Calculated properties

InNiBi (F-43m) by PBEsol => B0 85 GPa
LiScAlBiO₆ (R3, no. 146), +1.5% [1-100] uniaxial strain by r2SCAN+SOC => volume 11 Å³ per atom
AgCuTl2S4 (I-42m), +3.6% biaxial strain in the (001) plane, other dimensions held by r2SCAN => lowest optical-branch frequency at the BZ center (negative for an imaginary mode) 46.27 cm^-1
Ag₄Zn₂InGa (Cmmm, no. 65) by PBEsol => volume 17 Å³ per atom